## HfO2 [Pca21], C on O's site next to a vacancy of O, in its lowest form at each charge
DD-r²SCAN results
remark: not checked against measurements
relaxation volume in charge state 0: 4.7 Å^3
rate of change of formation energy with (001) in-plane biaxial tensile strain at charge 0: 0 meV/%
strain derivative of the defect formation energy under uniaxial tension along [100], charge state 0: 93 meV/%

## reaction 2 Rh(acac)3(g) + 9 Al(CH3)3(g) → Rh2Al9(s) + 6 CH3CHCH2(g) + 6 C2H4(g) + 15/2 C2H2(g) + 12 CO(g) + 24 H2(g), acac: acetylacetonate
ωB97M-V with measured sublimation enthalpies and rev-vdW-DF2's formation energy of the solid results
remark: this method missed its lab check
change in enthalpy on reaction, ΔH, at 298 K: 33.33 eV

## gaseous ethylbenzene (PhEt), C atom (bonded to 2 H and 2 C), isolated molecule
RPBE ΔSCF on r²SCAN+rVV10 geometries results
C 1s core-electron binding energy (CEBE) relative to vacuum after calibration to a single measured line: 290.54 eV
E$_B$(C 1s) − E$_B$(C 1s of C bonded to 4 H in gas-phase CH$_4$): -0.30 eV

## gas-phase dissociation ZnMe(Me-amd) → Zn(Me-amd) + CH3, Me-amd: N,N'-dimethylacetamidinato
PBE0-D3(BJ)//ωB97X-D3(BJ) results
remark: not checked against measurements
energy required to break the bond at T = 0 K: 3.05 eV

## substitutional defect C_O in an unsupported BiOCl sheet one monolayer thick
rev-vdW-DF2 results
remark: not checked against measurements
formation energy when neutral (from graphite and O2 gas): 7.46 eV

## orthorhombic titanium disilicide [Cmcm, no. 63], randomly distributed O interstitials, 12.1 per 100 lattice sites, atoms at rest, averaged over directions
LDA + Kubo-Greenwood on PBEsol geometries results
remark: not checked against measurements; a cell changed shape, which a film might not allow
residual resistivity ρ$_0$: 167 μΩ·cm
residual resistivity per unit defect concentration: 14 μΩ cm per % of sites

## a-Si$_3$N$_4$ with 4.3 NH$_2$/nm² and 4.3 NH/nm², TiCl4 adsorbed on a full inhibitor layer of acetylacetone (enol) (bound by Hacac + NH2* → C5H7O2* + NH3; 3.4 per nm²), 1.16 nm² cell
HSE06-D3(BJ)//r²SCAN+rVV10 results
remark: not checked against measurements; one patch of a glass that a learned potential made; the slab has a lower form
ΔE$_{ads}$ for the molecularly adsorbed state (negative = stable): -1.09 eV

## gaseous CFBr3, name: tribromofluoromethane
ωB97M-V//ωB97X-D3(BJ) results
Br 4p character of the added electron's orbital in the geometry-optimised anion: 55 %
C 2p character of the added electron's orbital in the geometry-optimised anion: 20 %
C 2s character of the added electron's orbital in the geometry-optimised anion: 17 %
root-mean-square orbital radius r$_{rms}$ of the excess electron (relaxed anion): 2.2 angstrom

## gas-phase reaction WOCl4(NH2Me) → WOCl4 + MeNH2
PBE0-D3(BJ) results
remark: this method missed its lab check
BDE_298: 100.8 kJ mol⁻¹
reaction entropy at 298 K and 1 bar: 157 J/(mol K)

## the reaction H2O* + O* → 2 OH* on Si-terminated Mo3Si(110)
r²SCAN+rVV10//rev-vdW-DF2 results
remark: not checked against measurements
reaction energy for separately adsorbed reactants and products: -0.36 eV

## alpha-aluminium oxide [R$\bar{3}$c, no. 167], substitutional zirconium impurity at the aluminum site (ZrAl), in its lowest form at each charge
DD-r²SCAN results
remark: the supercell may bias an open shell's anisotropy; not checked against measurements
sensitivity of the defect formation energy to biaxial tensile strain in the (001) plane, charge state -1, electron chemical potential at the VBM: -537 meV/%
strain coefficient of the formation energy for uniaxial stress along [100], tension positive, charge state q = -1, E$_F$ = VBM: -189 meV/%

## underdense amorphous InGaZnO$_4$ of density 5.53 g/cm³, Zn atom (bonded to 4 O; 3.21 Å from the defect) at an O vacancy (charge +2; the missing O was bonded to 1 In, 1 Ga and 2 Zn; nearest metals Ga at 2.4 Å, In at 2.5 Å, Zn at 2.5 Å, Zn at 2.8 Å and Ga at 3.2 Å)
LAK on r²SCAN geometries results
remark: such values missed their lab check; a learned potential made the glass
C_Q(⁶⁷Zn): 38.4 MHz

## Zn(Me-amd)(C2H5) adsorbed on Ir(111), Me-amd: N,N'-dimethylacetamidinate
optB88-vdW//rev-vdW-DF2 results
remark: the same calculation in rev-vdW-DF2 missed its lab check on binding energies
harmonic-oscillator adsorption free energy at 10 Pa, 200 °C: -1.29 eV
harmonic-oscillator adsorption free energy at 10 Pa, 300 °C: -0.93 eV
harmonic-oscillator adsorption free energy at 10 Pa, 400 °C: -0.57 eV

## Σ5 (210)[001] symmetric tilt grain boundary in fluorite NiSi2
r²SCAN results
remark: a lower structure may exist
distance from the centre of the largest interstitial void to the nearest atomic nucleus: 2.45 angstrom

## NH overlayer on ZrSi$_2$(021) (Si termination, c < a < b), 0.92 nm² cell
r²SCAN+rVV10//rev-vdW-DF2 results
remark: not checked against measurements
adlayer formation energy per adsorbate at 1.1/nm², with gaseous NH$_3$ and H$_2$ as reference states: -0.97 eV
adlayer formation energy per adsorbate at 4.4/nm², with gaseous NH$_3$ and H$_2$ as reference states: -0.77 eV
adlayer formation energy per adsorbate at 6.6/nm², with gaseous NH$_3$ and H$_2$ as reference states: -0.72 eV

## Mo(110), with half a layer of O in threefold hollows (2×1), surface Mo atom (bonded to 2 O and 10 Mo, and to Cl of the adsorbate; 1.1 Å below the adsorbate-free surface's top heavy atom) beside reacted HCl (split into Cl (on Mo) and H (on Mo)), coverage 0.89 per nm²
PBEsol ΔSCF on r²SCAN+rVV10 geometries results
remark: other products may be lower
binding energy E$_b$ of the molybdenum 3d5/2 level with respect to the Fermi energy after calibration to one experimental line: 228.30 eV
ΔE$_B$(Mo 3d5/2) relative to the substrate line: 0.40 eV